Compound, Symmetry, System, Method, Remark, Result, expt.
TiVPd4, "C2/m, #12", -, r2SCAN meta-GGA, -, lattice parameter a 4.639 Å; b 8.422 Å; c 2.815 Å; ρ 9.953 g/cm^3; mean nearest-neighbour (NN) spacing 2.687 Å; V–neighbour distance averaged over the 12 closest atoms 2.736 Å, -
W2Se3Te, "Pmm2, #25", "substitutional Bi impurity at the W site (Bi_W) (site 1 of 4), site fraction 1/8", r²SCAN+rVV10, -, lattice parameter a 3.471 Å; b 13.32 Å; c 6.005 Å; average nearest-neighbor distance at the 6-coordinate dopant site 2.760 Å; ΔV/V (per-atom volumes) 5.272 %, -
Ta2MnSe4, "P-1, #2", -, DFT (PBEsol), -, lattice parameter a 3.422 Å; b 6.267 Å; c 7.107 Å, -
Heusler MnRu2Ga, Fm-3m, -, r2SCAN meta-GGA, not the ground state, lattice parameter a 5.961 Å, "a = 5.992 Å (L21, 298 K)"
cadmium cyanamide, "R-3m, #166", "substitutional Ge impurity at the N site (Ge_N), doped with 6.25% germanium", r2SCAN meta-GGA, -, lattice parameter a 3.630 Å; c 14.79 Å; d_avg (doped site to nearest atom) 1.816 Å; ΔV/V (per-atom volumes) 6.468 %, -
Sr3CaHf4O12, "Pm, #6", "substitutional S impurity at the O site (S_O) (site 2 of 8), site fraction 1/24", r2SCAN meta-GGA, -, lattice parameter a 5.728 Å; b 8.387 Å; c 5.760 Å; average nearest-neighbor distance at the 2-coordinate dopant site 2.435 Å; ΔV/V (per-atom volumes) 3.062 %, -
MgLa2SnO6, R-3, "Ba substituting for La, 1 in 6", r2SCAN meta-GGA, -, lattice parameter a 5.724 Å; c 13.80 Å; average nearest-neighbor distance at the 3-coordinate dopant site 2.641 Å; ΔV/V (per-atom volumes) 1.333 %, -
L12 MnPt3, Pm-3m, "Ir substituting for Pt, 16.7% Ir", DFT (PBEsol), -, lattice parameter a 3.856 Å; average nearest-neighbor distance at the 12-coordinate dopant site 2.727 Å; ΔV/V (per-atom volumes) -1.307 %, -